First-principles data

1. reaction 2 RuCp2(g) + 9 SiH2Cl2(g) → Ru2Si3(s) + 4 CpH(g) + 6 SiHCl3(g) + 4 H2(g): rev-vdW-DF2 (remark: this method missed its lab check, putting depositions too far uphill) electronic energy change of the reaction, ΔE -3.74 eV, Δ_rG at 200 °C, p_i = 1 bar for every gas -5.31 eV, Δ_rG at 300 °C, p_i = 1 bar for every gas -5.65 eV, Δ_rG at 400 °C, p_i = 1 bar for every gas -5.98 eV
2. reaction Ru(tmm)(CO)3(g) + 2 N2H4(g) → Ru(s) + 4 HCN(g) + 3 CO(g) + 5 H2(g), tmm: trimethylenemethane: optB88-vdW//rev-vdW-DF2 (remark: this method missed its lab check, putting depositions too far uphill) electronic energy change of the reaction, ΔE 6.58 eV, Δ_rG at 200 °C, p_i = 1 bar for every gas -0.94 eV, Δ_rG at 300 °C, p_i = 1 bar for every gas -2.20 eV, Δ_rG at 400 °C, p_i = 1 bar for every gas -3.47 eV
3. the reaction NiCp(NO)(g) + 3 SiH2I2(g) → NiSi2(s) + SiI2(g) + 2 C2H2(g) + CO(g) + NH3(g) + 4 HI(g): RPBE//rev-vdW-DF2 (remark: this method missed its lab check, putting depositions too far uphill) electronic energy change of the reaction, ΔE 4.89 eV, Δ_rG at 200 °C, p_i = 1 bar for every gas 1.17 eV, Δ_rG at 300 °C, p_i = 1 bar for every gas 0.45 eV, Δ_rG at 400 °C, p_i = 1 bar for every gas -0.27 eV
4. the reaction Ir(C2H4)2Cp(g) + 5/2 CH3CH(CH3)OH(g) → Ir(s) + 5/2 CH3C(CH3)O(g) + 9/2 C2H4(g): RPBE//rev-vdW-DF2 (remark: this method missed its lab check, putting depositions too far uphill) electronic energy change of the reaction, ΔE 0.70 eV, Δ_rG at 200 °C, p_i = 1 bar for every gas -2.62 eV, Δ_rG at 300 °C, p_i = 1 bar for every gas -3.23 eV, Δ_rG at 400 °C, p_i = 1 bar for every gas -3.84 eV
5. MoF6 (g) + 3 CH3CH(CH3)OH (g) = Mo (s) + 3 CH3C(CH3)O (g) + 6 HF (g): optB88-vdW//rev-vdW-DF2 (remark: this method missed its lab check, putting depositions too far uphill) electronic energy change of the reaction, ΔE 3.95 eV, Δ_rG at 200 °C, p_i = 1 bar for every gas -0.08 eV, Δ_rG at 300 °C, p_i = 1 bar for every gas -0.84 eV, Δ_rG at 400 °C, p_i = 1 bar for every gas -1.61 eV
6. reaction Ru(dmbd)(CO)3(g) + 6 Al(CH3)3(g) → RuAl6(s) + dmbd(g) + 3 CO(g) + 18 CH3(g), dmbd: 2,3-dimethylbutadiene: r²SCAN+rVV10//rev-vdW-DF2 (remark: this method missed its lab check, putting depositions too far uphill) electronic energy change of the reaction, ΔE 29.85 eV, Δ_rG at 200 °C, p_i = 1 bar for every gas 18.62 eV, Δ_rG at 300 °C, p_i = 1 bar for every gas 16.63 eV, Δ_rG at 400 °C, p_i = 1 bar for every gas 14.67 eV
7. reaction Rh(C2H4)2(acac)(g) + 19/4 O2(g) → Rh(s) + 2 C2H4(g) + 3 CO2(g) + 2 CO(g) + 7/2 H2O(g), acac: acetylacetonate: optB88-vdW//rev-vdW-DF2 (remark: this method missed its lab check, putting depositions too far uphill) electronic energy change of the reaction, ΔE -16.99 eV, Δ_rG at 200 °C, p_i = 1 bar for every gas -20.53 eV, Δ_rG at 300 °C, p_i = 1 bar for every gas -21.23 eV, Δ_rG at 400 °C, p_i = 1 bar for every gas -21.92 eV
8. reaction Ti(N(CH3)2)2Cl2(g) + 3 SiH3N(CH3)2(g) → TiSi2(s) + 5 CH3NCH2(g) + SiCl2(g) + 7 H2(g): rev-vdW-DF2 (remark: this method missed its lab check, putting depositions too far uphill) electronic energy change of the reaction, ΔE 8.35 eV, Δ_rG at 200 °C, p_i = 1 bar for every gas 1.77 eV, Δ_rG at 300 °C, p_i = 1 bar for every gas 0.63 eV, Δ_rG at 400 °C, p_i = 1 bar for every gas -0.52 eV
9. reaction Pt(acac)2(g) + H2(g) → Pt(s) + 2 CH3C(O)CHCCH2(g) + 2 H2O(g), acac: acetylacetonate: r²SCAN+rVV10//rev-vdW-DF2 (remark: this method missed its lab check, putting depositions too far uphill) electronic energy change of the reaction, ΔE 2.49 eV, Δ_rG at 200 °C, p_i = 1 bar for every gas 0.39 eV, Δ_rG at 300 °C, p_i = 1 bar for every gas -0.03 eV, Δ_rG at 400 °C, p_i = 1 bar for every gas -0.44 eV
10. the reaction IrH(PF3)4(g) → 1/3 Ir2P(s) + 1/3 Ir(s) + 11/3 PF3(g) + HF(g): rev-vdW-DF2 (remark: this method missed its lab check, putting depositions too far uphill) electronic energy change of the reaction, ΔE 2.05 eV, Δ_rG at 200 °C, p_i = 1 bar for every gas -0.89 eV, Δ_rG at 300 °C, p_i = 1 bar for every gas -1.46 eV, Δ_rG at 400 °C, p_i = 1 bar for every gas -2.01 eV
11. reaction CoCp2(g) + 5 H2(g) → Co(s) + 2 CH3CHCH2(g) + 2 C2H4(g): optB88-vdW//rev-vdW-DF2 (remark: this method missed its lab check, putting depositions too far uphill) electronic energy change of the reaction, ΔE -2.13 eV, Δ_rG at 200 °C, p_i = 1 bar for every gas -0.79 eV, Δ_rG at 300 °C, p_i = 1 bar for every gas -0.68 eV, Δ_rG at 400 °C, p_i = 1 bar for every gas -0.55 eV
12. reaction Al(C2H5)3(g) + Ni(CO)4(g) → NiAl(s) + 3 C2H4(g) + 4 CO(g) + 3/2 H2(g): rev-vdW-DF2 (remark: this method missed its lab check, putting depositions too far uphill) electronic energy change of the reaction, ΔE 4.19 eV, Δ_rG at 200 °C, p_i = 1 bar for every gas -0.50 eV, Δ_rG at 300 °C, p_i = 1 bar for every gas -1.35 eV, Δ_rG at 400 °C, p_i = 1 bar for every gas -2.19 eV
13. reaction 1/2 [CoCl2]2(g) + SiCl4(g) + 3 H2(g) → CoSi(s) + 6 HCl(g): r²SCAN+rVV10//rev-vdW-DF2 (remark: this method missed its lab check, putting depositions too far uphill) electronic energy change of the reaction, ΔE 1.93 eV, Δ_rG at 200 °C, p_i = 1 bar for every gas 0.98 eV, Δ_rG at 300 °C, p_i = 1 bar for every gas 0.77 eV, Δ_rG at 400 °C, p_i = 1 bar for every gas 0.58 eV
14. reaction Sc(MeCp)3(g) + 3/2 [AlCl3]2(g) + 3 H2(g) → Al3Sc(s) + 3 cyclo[C(CH2)CHCHCHCH](g) + 9 HCl(g): rev-vdW-DF2 (remark: this method missed its lab check, putting depositions too far uphill) electronic energy change of the reaction, ΔE 16.31 eV, Δ_rG at 200 °C, p_i = 1 bar for every gas 11.21 eV, Δ_rG at 300 °C, p_i = 1 bar for every gas 10.26 eV, Δ_rG at 400 °C, p_i = 1 bar for every gas 9.32 eV
15. reaction Co(CO)3(NO)(g) + 9/2 SiH2Cl2(g) → CoSi2(s) + 5/2 SiCl2(g) + 3 CO(g) + 4 HCl(g) + NH3(g) + H2O(g): r²SCAN+rVV10//rev-vdW-DF2 (remark: this method missed its lab check, putting depositions too far uphill) electronic energy change of the reaction, ΔE 5.23 eV, Δ_rG at 200 °C, p_i = 1 bar for every gas 1.37 eV, Δ_rG at 300 °C, p_i = 1 bar for every gas 0.56 eV, Δ_rG at 400 °C, p_i = 1 bar for every gas -0.24 eV
16. the reaction 2 Ir(CH2CHCH2)(CO)3(g) + 11 AlH3(N(CH3)3)(g) → Ir2Al9(s) + 2 AlH2(CH2CHCH2)(g) + 11 N(CH3)3(g) + 6 CO(g) + 29/2 H2(g): optB88-vdW//rev-vdW-DF2 (remark: this method missed its lab check, putting depositions too far uphill) electronic energy change of the reaction, ΔE 1.22 eV, Δ_rG at 200 °C, p_i = 1 bar for every gas -12.11 eV, Δ_rG at 300 °C, p_i = 1 bar for every gas -14.66 eV, Δ_rG at 400 °C, p_i = 1 bar for every gas -17.22 eV
17. reaction 3 Rh(Me-amd)(CO)2(g) + 4 SiH4(g) → Rh3Si4(s) + 3 CH3NCCH2(g) + 3 HCN(g) + 6 CO(g) + 25/2 H2(g), Me-amd: N,N'-dimethylacetamidinate: RPBE//rev-vdW-DF2 (remark: this method missed its lab check, putting depositions too far uphill) electronic energy change of the reaction, ΔE 7.75 eV, Δ_rG at 200 °C, p_i = 1 bar for every gas -5.16 eV, Δ_rG at 300 °C, p_i = 1 bar for every gas -7.43 eV, Δ_rG at 400 °C, p_i = 1 bar for every gas -9.74 eV
18. net deposition reaction NbI5 (g) + 9⁄2 SiH3CH3 (g) -> NbSi2 (s) + 5⁄2 SiI2 (g) + 27⁄4 H2 (g) + 9⁄2 CH3 (g): r²SCAN+rVV10//rev-vdW-DF2 (remark: this method missed its lab check, putting depositions too far uphill) electronic energy change of the reaction, ΔE 11.33 eV, Δ_rG at 200 °C, p_i = 1 bar for every gas 5.32 eV, Δ_rG at 300 °C, p_i = 1 bar for every gas 4.25 eV, Δ_rG at 400 °C, p_i = 1 bar for every gas 3.16 eV
19. reaction TaCp(CO)4(g) + 2 SiH4(g) → TaSi2(s) + 5/3 CH3CHCH2(g) + 4 CO(g) + 3/2 H2(g): rev-vdW-DF2 (remark: this method missed its lab check, putting depositions too far uphill) electronic energy change of the reaction, ΔE 0.96 eV, Δ_rG at 200 °C, p_i = 1 bar for every gas -1.83 eV, Δ_rG at 300 °C, p_i = 1 bar for every gas -2.43 eV, Δ_rG at 400 °C, p_i = 1 bar for every gas -3.02 eV
20. reaction 31 NiCp(NO)(g) + 6 Si2Cl6(g) + 67/2 H2(g) → Ni31Si12(s) + 31 CpH(g) + 31 NO(g) + 36 HCl(g): rev-vdW-DF2 (remark: this method missed its lab check, putting depositions too far uphill) electronic energy change of the reaction, ΔE 37.05 eV, Δ_rG at 200 °C, p_i = 1 bar for every gas 14.22 eV, Δ_rG at 300 °C, p_i = 1 bar for every gas 9.38 eV, Δ_rG at 400 °C, p_i = 1 bar for every gas 4.68 eV
21. reaction Ir(acac)(CO)2(g) + 4 Al(CH3)3(g) → IrAl3(s) + AlH2(acac)(g) + 4 C2H2(g) + 2 CO(g) + 5 H2(g) + 4 CH4(g), acac: acetylacetonate: r²SCAN+rVV10//rev-vdW-DF2 (remark: this method missed its lab check, putting depositions too far uphill) electronic energy change of the reaction, ΔE 8.09 eV, Δ_rG at 200 °C, p_i = 1 bar for every gas 1.00 eV, Δ_rG at 300 °C, p_i = 1 bar for every gas -0.21 eV, Δ_rG at 400 °C, p_i = 1 bar for every gas -1.41 eV
22. reaction 3 IrCp(CO)2(g) + 5 SiH3N(CH3)2(g) → Ir3Si5(s) + 4 CpH(g) + 5 HCN(g) + 6 CO(g) + 31/2 H2(g): rev-vdW-DF2 (remark: this method missed its lab check, putting depositions too far uphill) electronic energy change of the reaction, ΔE 11.65 eV, Δ_rG at 200 °C, p_i = 1 bar for every gas -4.82 eV, Δ_rG at 300 °C, p_i = 1 bar for every gas -7.66 eV, Δ_rG at 400 °C, p_i = 1 bar for every gas -10.51 eV
23. reaction TiCl4(g) + 9/2 SiH3Cl(g) → TiSi(s) + 3/2 SiHCl3(g) + 2 SiCl2(g) + 6 H2(g): optB88-vdW//rev-vdW-DF2 (remark: this method missed its lab check, putting depositions too far uphill) electronic energy change of the reaction, ΔE 2.77 eV, Δ_rG at 200 °C, p_i = 1 bar for every gas 0.39 eV, Δ_rG at 300 °C, p_i = 1 bar for every gas -0.04 eV, Δ_rG at 400 °C, p_i = 1 bar for every gas -0.49 eV
24. reaction 21/13 Al3Ta(s) + Al(C2H5)3(g) → 19/13 Al4C3(s) + 21/13 TaC(s) + 15/2 H2(g): optB88-vdW//rev-vdW-DF2 (remark: this method missed its lab check, putting depositions too far uphill) electronic energy change of the reaction, ΔE -1.00 eV, Δ_rG at 200 °C, p_i = 1 bar for every gas -5.69 eV, Δ_rG at 300 °C, p_i = 1 bar for every gas -6.34 eV, Δ_rG at 400 °C, p_i = 1 bar for every gas -7.01 eV
25. reaction Cu(hfac)(vtms)(g) + 3 [Al(CH3)2Cl]2(g) → CuAl2(s) + Al(hfac)(CH3)2(g) + 3 Al(CH3)Cl2(g) + vtms(g) + 7/3 CH3CCH(g) + 35/6 H2(g), hfac: hexafluoroacetylacetonate, vtms: vinyltrimethylsilane, SiC5H12: RPBE//rev-vdW-DF2 (remark: this method missed its lab check, putting depositions too far uphill) electronic energy change of the reaction, ΔE 7.77 eV, Δ_rG at 200 °C, p_i = 1 bar for every gas 0.74 eV, Δ_rG at 300 °C, p_i = 1 bar for every gas -0.47 eV, Δ_rG at 400 °C, p_i = 1 bar for every gas -1.68 eV
26. reaction 12/7 Ni2Si(s) + Ni(CH2CHCH2)2(g) → 1/7 Ni31Si12(s) + 7/2 C(s) + 5/2 CH4(g): r²SCAN+rVV10//rev-vdW-DF2 (remark: this method missed its lab check, putting depositions too far uphill) electronic energy change of the reaction, ΔE -4.15 eV, Δ_rG at 200 °C, p_i = 1 bar for every gas -4.93 eV, Δ_rG at 300 °C, p_i = 1 bar for every gas -5.08 eV, Δ_rG at 400 °C, p_i = 1 bar for every gas -5.22 eV
27. reaction 3 MoH2Cp2(g) + 4/3 SiH3Cl(g) → Mo3Si(s) + 1/3 SiCl4(g) + 6 CpH(g) + 2 H2(g): RPBE//rev-vdW-DF2 (remark: this method missed its lab check, putting depositions too far uphill) electronic energy change of the reaction, ΔE -1.61 eV, Δ_rG at 200 °C, p_i = 1 bar for every gas -4.42 eV, Δ_rG at 300 °C, p_i = 1 bar for every gas -5.04 eV, Δ_rG at 400 °C, p_i = 1 bar for every gas -5.64 eV
28. reaction MoCl4(g) + 4 SiH3CH3(g) → MoSi2(s) + 2 SiCl2(g) + 6 H2(g) + 4 CH3(g): r²SCAN+rVV10//rev-vdW-DF2 (remark: this method missed its lab check, putting depositions too far uphill) electronic energy change of the reaction, ΔE 7.51 eV, Δ_rG at 200 °C, p_i = 1 bar for every gas 2.66 eV, Δ_rG at 300 °C, p_i = 1 bar for every gas 1.80 eV, Δ_rG at 400 °C, p_i = 1 bar for every gas 0.93 eV
29. the reaction 31 Mo(s) + Mo((CH3)3CN)2(N(CH3)2)2(g) → 12 Mo2C(s) + 4 Mo2N(s) + 15 H2(g): r²SCAN+rVV10//rev-vdW-DF2 (remark: this method missed its lab check, putting depositions too far uphill) electronic energy change of the reaction, ΔE -3.87 eV, Δ_rG at 200 °C, p_i = 1 bar for every gas -15.22 eV, Δ_rG at 300 °C, p_i = 1 bar for every gas -16.82 eV, Δ_rG at 400 °C, p_i = 1 bar for every gas -18.49 eV
30. the reaction 17 NiSi(s) + Ni(CH2CHCH2)Cp(g) → 9 Ni2Si(s) + 8 SiC(s) + 5 H2(g): rev-vdW-DF2 (remark: this method missed its lab check, putting depositions too far uphill) electronic energy change of the reaction, ΔE -3.74 eV, Δ_rG at 200 °C, p_i = 1 bar for every gas -6.49 eV, Δ_rG at 300 °C, p_i = 1 bar for every gas -6.87 eV, Δ_rG at 400 °C, p_i = 1 bar for every gas -7.23 eV
31. the reaction 1.321 NbSi2(s) + NbBr5(g) → 0.4643 Nb5Si3(s) + 5/4 SiBr4(g): optB88-vdW//rev-vdW-DF2 (remark: this method missed its lab check, putting depositions too far uphill) electronic energy change of the reaction, ΔE -0.18 eV, Δ_rG at 200 °C, p_i = 1 bar for every gas -0.30 eV, Δ_rG at 300 °C, p_i = 1 bar for every gas -0.32 eV, Δ_rG at 400 °C, p_i = 1 bar for every gas -0.34 eV
32. reaction TiBr4(g) + 11/6 (CH3)2NNH2(g) → TiN(s) + 11/6 CH3NCH2(g) + 1/6 N2(g) + 4 HBr(g) + 1/2 NH3(g): optB88-vdW//rev-vdW-DF2 (remark: this method missed its lab check, putting depositions too far uphill) electronic energy change of the reaction, ΔE 1.72 eV, Δ_rG at 200 °C, p_i = 1 bar for every gas -1.35 eV, Δ_rG at 300 °C, p_i = 1 bar for every gas -1.86 eV, Δ_rG at 400 °C, p_i = 1 bar for every gas -2.37 eV